Computed values

Crystal & Method & Remark & Base-10 logarithm of the limiting high-pressure rate constant k$_∞$ in cm³ molecule⁻¹ s⁻¹ at 100 °C & Base-10 logarithm of the limiting high-pressure rate constant k$_∞$ in cm³ molecule⁻¹ s⁻¹ at 200 °C & Base-10 logarithm of the limiting high-pressure rate constant k$_∞$ in cm³ molecule⁻¹ s⁻¹ at 300 °C & Base-10 logarithm of the limiting high-pressure rate constant k$_∞$ in cm³ molecule⁻¹ s⁻¹ at 400 °C \\
\hline
gas-phase ligand exchange GaF3 + Si(CH3)3(N(CH3)2) → Ga(N(CH3)2)F2 + SiF(CH3)3 & transition-state theory with Eckart tunneling on ωB97M-V//ωB97X-D3(BJ) & not checked against measurements; overstated, as the saddle lies below the reactants & -9.5 & -9.5 & -9.9 & -10.7 \\